Calculations on AlBInSb3 (Cm) with r²SCAN+SOC yield a density of states within about 0.4 eV of the Fermi level of 0.078 states/eV per atom.
Calculations on Cd3BeSeTe3 (Pmm2) with r²SCAN yield a volume of 30.2 Å³/atom.
Calculations on Pb3S2Se (C2/c) ((001) in-plane biaxial strain of -1.6%) with DFT-LDA yield a calculated band gap of 0.00 eV.
Calculations on BaTa2O6 (barium metatantalate) (P-31m) with TPSS yield a volume of 16.0 Å³/atom.